At the r2SCAN+rVV10 level, a 2D sheet of WSnS₂Te₂ [Cm] (number of layers: 2) shows a cleavage energy of 0.41 J/m2. According to HSEsol, the (110) surface of ScPdCuSn [F-43m] (9.1 Å film) (remark: doubtful: it includes the strain energy of another functional's geometry) has an E_surf of 1.46 J/m2.